Simulation summary

InGaF6 (R-3)
functional: HISS
calculated energy gap: 8.27 eV

orthorhombic LiGe$_{2}$As$_{3}$ (#44)
functional: DFT-LDA
calculated energy gap: 0.00 eV

monoclinic Sn$_{5}$Se$_{5}$S (#12)
functional: HSE
calculated energy gap: 0.00 eV

tetragonal Ta$_{5}$Mo$_{4}$(101) (#139), thickness t = 12.1 Å
functional: HSE
calculated energy gap: 0.00 eV

trigonal LaPtSbO$_{6}$(11$\bar{2}$0) (#149), thickness t = 10.5 Å
functional: vdW-DF2
calculated energy gap: 0.76 eV

rocksalt sodium hydride(001), thickness t = 14.3 Å
functional: DFT-LDA
calculated energy gap: 3.19 eV

RbKBi2O4 (C2), (100) surface, 9.8 Å film
functional: HISS+SOC
calculated energy gap: 3.50 eV

orthorhombic BeCdSe$_{2}$ (#31)
functional: DFT-LDA
calculated energy gap: 1.22 eV